DFT results

* Hf2Ta6C7 (P4332): r2SCAN bulk elastic modulus 261 GPa
* HfNb3Se2 (Cm): r2SCAN bulk elastic modulus 93 GPa
* BaTe4 (P21/c): r2SCAN bulk elastic modulus 24 GPa
* Li3NbO4 (Pmn21): r2SCAN bulk elastic modulus 63 GPa
* Ti3V2Si3 (P63/mcm): PBEsol bulk elastic modulus 172 GPa
* La3NBr3 (I4132): r²SCAN+rVV10 bulk elastic modulus 55 GPa
* YScO3 (R-3): r2SCAN bulk elastic modulus 165 GPa
* Zr2Fe2GeSi (Pmma): r2SCAN bulk elastic modulus 144 GPa
* V2Mn3As3 (P63/mcm): r²SCAN+rVV10 bulk elastic modulus 83 GPa
* CuAg5Zn4Ga2 (Pmm2): r2SCAN bulk elastic modulus 100 GPa
* Rb3SbTe3 (P213): r²SCAN+rVV10 bulk elastic modulus 12 GPa
* MgTiPt2 (Pmmn): r2SCAN bulk elastic modulus 174 GPa